DFT results

Formula & Symmetry & Case & Method & ρ(300 K) [uOhm cm] \\
\hline
InPdHf$_2$ & P4/mmm, no. 123 & on the lattice of Hf2CuIn & DFT-PBEsol & 27.9 \\